NiTeO4 (#74) by r2SCAN+U → size of the spin moment per nickel atom with spin-orbit interaction included 1.69 μ_B
double perovskite Ca2FeTaO6 by r2SCAN+U → size of the spin moment per iron atom with spin-orbit interaction included 4.02 μ_B